Simulation summary

DFT (r2SCAN) run on tetragonal Os4SnTa2Zn (P4/mmm, #123), (312)-oriented surface finished: surface energy = 2.8 J/m²
DFT (r2SCAN) run on cubic zinc thioaluminate (Fd-3m, #227), (100)-oriented surface (remark: may be polar) finished: surface energy = 0.9 J/m²